{"formula": "ordered KI0.5Br1.5", "sg": "#12", "xc": "PET-OMAD-S (machine-learned potential)", "shear modulus (Hill average) [GPa]": 2.27, "Young's modulus (Hill average) [GPa]": 6.28, "highest zone-centre vibration of the computed cell [cm⁻¹]": 186.9, "energy of mixing from KBr2 and KI2 in the C2/m structure [meV/atom]": -66.78, "Poisson's ratio (Hill average)": 0.383, "longitudinal speed of sound in a polycrystal [km/s]": 1.969}
{"formula": "CoNi2InSb", "sg": "#156", "xc": "PET-OMat-S (machine-learned potential)", "shear modulus (Hill average) [GPa]": 48.82, "Young's modulus (Hill average) [GPa]": 129.6, "elastic constant C11 [GPa]": 202.4, "elastic constant C12 [GPa]": 129.3, "elastic constant C13 [GPa]": 65.73, "elastic constant C33 [GPa]": 206.9}
{"formula": "NbVN", "sg": "#129", "xc": "SevenNet-l3i5 (machine-learned potential)", "shear modulus (Hill average) [GPa]": 120.7, "Young's modulus (Hill average) [GPa]": 305.7, "elastic constant C11 [GPa]": 346.1, "elastic constant C12 [GPa]": 176.2, "elastic constant C13 [GPa]": 119.5, "elastic constant C33 [GPa]": 442.5}
{"formula": "Mg2PbGeP2As2", "sg": "#5", "xc": "vdW-DF2", "shear modulus (Hill average) [GPa]": 22.77, "Young's modulus (Hill average) [GPa]": 58.02, "highest zone-centre vibration of the computed cell [cm⁻¹]": 322.1, "Poisson's ratio (Hill average)": 0.274, "longitudinal speed of sound in a polycrystal [km/s]": 4.268, "transverse speed of sound in a polycrystal [km/s]": 2.381}
{"formula": "HfTiMoAg", "sg": "#99", "xc": "PET-OMat-S (machine-learned potential)", "shear modulus (Hill average) [GPa]": 40.42, "Young's modulus (Hill average) [GPa]": 109.2, "elastic constant C11 [GPa]": 199.4, "elastic constant C12 [GPa]": 100.8, "elastic constant C13 [GPa]": 94.28, "elastic constant C33 [GPa]": 140.4}
{"formula": "CaInSiH", "sg": "#156", "xc": "DFT-LDA", "shear modulus (Hill average) [GPa]": 35.99, "Young's modulus (Hill average) [GPa]": 88.56, "elastic constant C11 [GPa]": 135.1, "elastic constant C12 [GPa]": 45.56, "elastic constant C13 [GPa]": 25.95}
{"formula": "Zr4ZnC2Sb", "sg": "P-6m2", "xc": "MACE-MPA-0 (machine-learned potential)", "shear modulus (Hill average) [GPa]": 59.28, "Young's modulus (Hill average) [GPa]": 152.5, "elastic constant C11 [GPa]": 217.8, "elastic constant C12 [GPa]": 95.08, "elastic constant C13 [GPa]": 74.31, "elastic constant C33 [GPa]": 164.6}
{"formula": "Y3TiRu4", "sg": "P4/mmm", "xc": "PET-OMat-S (machine-learned potential)", "shear modulus (Hill average) [GPa]": 44.95, "Young's modulus (Hill average) [GPa]": 120.4, "elastic constant C11 [GPa]": 223.4, "elastic constant C12 [GPa]": 78.48, "elastic constant C13 [GPa]": 77.76, "elastic constant C33 [GPa]": 210.6}
{"formula": "YNiAgZn", "sg": "R3m", "xc": "SevenNet-l3i5 (machine-learned potential)", "shear modulus (Hill average) [GPa]": 24.15, "Young's modulus (Hill average) [GPa]": 65.77, "elastic constant C11 [GPa]": 129.7, "elastic constant C12 [GPa]": 81.56, "elastic constant C13 [GPa]": 66.07, "elastic constant C33 [GPa]": 75.68}
{"formula": "Na2YBiTe3Se", "sg": "#6", "xc": "PET-MAD-S 1.6 (machine-learned potential)", "shear modulus (Hill average) [GPa]": 18.60, "Young's modulus (Hill average) [GPa]": 46.21, "highest zone-centre vibration of the computed cell [cm⁻¹]": 178.4, "energy of mixing from Na2YBiSe4 and Na2YBiTe4 in the P2/m structure [meV/atom]": 4.653, "Poisson's ratio (Hill average)": 0.242, "longitudinal speed of sound in a polycrystal [km/s]": 3.181}
{"formula": "MgNbRh2", "sg": "#123", "xc": "PET-OMat-S (machine-learned potential)", "shear modulus (Hill average) [GPa]": 53.72, "Young's modulus (Hill average) [GPa]": 141.7, "elastic constant C11 [GPa]": 188.3, "elastic constant C12 [GPa]": 106.4, "elastic constant C13 [GPa]": 105.0, "elastic constant C33 [GPa]": 167.1}
{"formula": "Pb2AlTaO6", "sg": "#225", "xc": "SevenNet-l3i5 (machine-learned potential)", "shear modulus (Hill average) [GPa]": 83.33, "Young's modulus (Hill average) [GPa]": 216.1, "elastic constant C11 [GPa]": 263.6, "elastic constant C12 [GPa]": 133.9, "elastic constant C44 [GPa]": 98.60, "highest zone-centre vibration of the computed cell [cm⁻¹]": 803.2}
{"formula": "CaTiAu2Ge", "sg": "#119", "xc": "PET-OMat-S (machine-learned potential)", "shear modulus (Hill average) [GPa]": 30.29, "Young's modulus (Hill average) [GPa]": 81.42, "elastic constant C11 [GPa]": 114.3, "elastic constant C12 [GPa]": 76.33, "elastic constant C13 [GPa]": 72.06, "elastic constant C33 [GPa]": 114.1}
{"formula": "Ti3IrRhIn3", "sg": "#174", "xc": "PET-MAD-S 1.6 (machine-learned potential)", "shear modulus (Hill average) [GPa]": 60.49, "Young's modulus (Hill average) [GPa]": 157.2, "elastic constant C11 [GPa]": 211.3, "elastic constant C12 [GPa]": 98.43, "elastic constant C13 [GPa]": 89.43, "elastic constant C33 [GPa]": 199.4}
{"formula": "Ti2Ta5W", "sg": "#5", "xc": "EAM (force field)", "shear modulus (Hill average) [GPa]": 68.06, "Young's modulus (Hill average) [GPa]": 180.7, "highest zone-centre vibration of the computed cell [cm⁻¹]": 249.9, "energy of mixing from TiW3 and TiTa3 in the Immm structure [meV/atom]": -9.880, "Poisson's ratio (Hill average)": 0.328, "longitudinal speed of sound in a polycrystal [km/s]": 4.361}
{"formula": "Cd2SnSiAs4", "sg": "#121", "xc": "HSE06 hybrid DFT", "shear modulus (Hill average) [GPa]": 29.87, "Young's modulus (Hill average) [GPa]": 77.02, "elastic constant C11 [GPa]": 83.60, "elastic constant C12 [GPa]": 48.57, "elastic constant C13 [GPa]": 47.20, "elastic constant C33 [GPa]": 96.09}